Computed values

orthorhombic In2BiTe (0 0 1) (space group Cmcm), 12.3 Å film | PBEsol | calculated bandgap: 0.00 eV
tetragonal Cu2Ag4ZnO8 (space group I4/mmm) | r2SCAN | near-Fermi-level density of states (DOS, window half-width ≈ 0.4 eV): 0.448 states/eV per atom
tetragonal Ba2Ta5O9 (space group P4/mmm), nitrogen substitutional on oxygen (N_O) (site 1 of 4), 1 in 18 | r2SCAN | substitution energy E_sub: 1.66 eV
delta-Pd2Al3, germanium substitutional on aluminum (Ge_Al) (11-fold site), 1 in 27 | r²SCAN+SOC (remark: doubtful: it includes the strain energy of another functional's geometry) | substitution energy E_sub: 0.96 eV